First-principles data

crystal & system & theory & remark & result \\
\hline
gallium zinc oxide (amorphous, 5 Ga per 1 Zn) & Ga atom (bonded to 4 O; 3.73 Å from the defect) at an O vacancy (charge 0; the missing O was bonded to 3 Ga; nearest metals Ga at 1.6 Å, Ga at 1.6 Å, Ga at 2.9 Å, Zn at 3.7 Å and Ga at 3.7 Å) & DFT (r2SCAN) & such values missed their lab check; a learned potential made the glass & quadrupole coupling C_Q of ⁷¹Ga 10.4 MHz; field-gradient asymmetry η 0.55 \\
gas-phase abstraction Sc(Me-amd)Cp2 + H → Sc(CH3NC(CH3)NCH2)Cp2 + H2 & Me-amd: N,N'-dimethylacetamidinate & r2SCAN-D4//ωB97X-D3(BJ) & the same calculation in ωB97M-V missed its lab check on activation energies & activation enthalpy at 298 K (from separated reactants, doublet path) -24.7 kJ/mol \\
amorphous multicomponent oxide with In, Ga and Zn cations in a mole ratio of 3:2:1 & In atom (bonded to 5 O and 2 H; to 6 O without the defect; 1.96 Å from the defect) at an O vacancy holding two H (charge 0; as two H on metals; the missing O was bonded to 2 In and 1 Ga; nearest metals Ga at 2.0 Å, In at 2.0 Å, In at 2.2 Å, Ga at 3.2 Å and Ga at 3.4 Å) & HSE06 on r2SCAN geometries & such values missed their lab check, which had only other elements; a learned potential made the glass & quadrupole coupling C_Q of ¹¹⁵In -165 MHz \\
amorphous HfAl2O5 & reaction Hf-O + H2 → Hf-H + H-O of one molecule with one Hf-O bond, at one 2.09 Å bond picked for a low transition state, with the attacked Hf bonded to 6 O, and the leaving O to 2 Al and 1 Hf at angles of 99° and 111° to the bond, in the product & r2SCAN+rVV10 & a learned potential made the glass; other bonds change too; the attacked bond doesn't fully break & distance from the attacked Hf to the leaving O 2.32 Å; distance from the attacked Hf to the molecule's attacking H 2.10 Å; distance from the molecule's attacking H to the transferred H 1.92 Å; distance from the leaving O to the transferred H 0.97 Å \\